monoclinic ordered ZnSnSb0.5As1.5 (C2) was studied in r2SCAN+rVV10, where its magnetic moment per atom equals 0.00 μB per atom. Within r2SCAN, tetragonal Sr5Ti4TaN10 (P4/n) is found to have a magnetic moment per atom of 0.00 μB per atom. hexagonal Zr5Sn3N (P63/mcm) was studied in r2SCAN, where its magnetic moment per atom equals 0.00 μB per atom. Within r2SCAN, cubic Ba2TiPoO6 (Fm-3m) is found to have a magnetic moment per atom of 0.00 μB per atom. Within r2SCAN+rVV10, trigonal ordered Ba0.5Ca0.5Al2Si2O8 (P-3) is found to have a magnetic moment per atom of 0.00 μB per atom. Within r2SCAN+rVV10, orthorhombic AgMgAlTe3 (C2221) is found to have a magnetic moment per atom of 0.00 μB per atom. Within r2SCAN+rVV10, rhombohedral Sr3Ni4 (R-3m) is found to have a magnetic moment per atom of 0.00 μB per atom. norbergite-type Fe3BO6 was studied in r2SCAN+U, where its magnetic moment per atom equals 0.00 μB per atom. Within r2SCAN, orthorhombic SnSi2Se4S2 (Ibam) is found to have a magnetic moment per atom of 0.00 μB per atom. Within PBEsol, triclinic NbMo6Se8 (P1) (remark: the magnetic order is undecided) is found to have a magnetic moment per atom of 0.00 μB per atom. trigonal InGaSe3 (P31c) was studied in r2SCAN+rVV10, where its magnetic moment per atom equals 0.00 μB per atom. Within r2SCANh, tetragonal TiGe7Si8S32 (P-4) is found to have a magnetic moment per atom of 0.00 μB per atom.